r²SCAN gives the H impurity in the coherent twin boundary (Σ3 [11̄0](111) symmetric tilt) of FCC Ir (interstitial solute, N/A = 1.3 nm⁻²) (remark: the solute's site lies off the boundary plane) a closest H-Ir approach of 1.97 Å, a Bader charge of the H solute of -0.04 e and an expansion normal to the boundary relative to the clean boundary of 0.02 Å.